Calculated properties

Formula; Symmetry; Case; Method; Result
Ba3C; P63/mcm; -1% biaxial strain in the (0001) plane; DFT-PBE; mean density of states in a window of roughly ±0.2 eV centred on E_F 0.928 states/eV per atom
PtCo₂Fe₃; P3̄m1; on the lattice of Fe3Co2Ni; DFT-PBE; net magnetic moment μ 2.01 μB per atom
CuAu-I Al₀.₅Ga₀.₅As; -; +1.5% biaxial strain in the (110) plane; GFN1-xTB (tight binding); V/N 23.1 A^3/atom
MnFe3Pt2Pd2; Pmmm; -1.2% uniaxial strain along [100]; DFT-PBEsol; "unit-cell parameter a 3.607 Å; unit cell dimension b 3.894 Å; unit-cell edge length c 7.678 Å; crystal density 12.71 g cm⁻³; mean nearest-neighbor separation 2.603 Å; smallest first-neighbour distance of manganese 2.570 Å"